Computed values

Ti₂V₃MoN₆ [No. 156] / vdW-DF-cx / energy of formation -1.53 eV/atom
Mg3Hg2ZnS6 [P3m1] / rVV10+SOC / energy of formation -1.00 eV/atom